Computed values

1. Ru2Si (space group Pnma, orthorhombic), Ni atom occupying a Si lattice site, substitution level 1/8: HISS density of states N(E) averaged over approximately EF ± 0.4 eV 0.465 states/eV per atom
2. Pt2B (space group P6_3/mmc, hexagonal), Hf atom occupying a Pt lattice site, Hf doping level: 2.78%: GGA-PBEsol density of states N(E) averaged over approximately EF ± 0.4 eV 0.462 states/eV per atom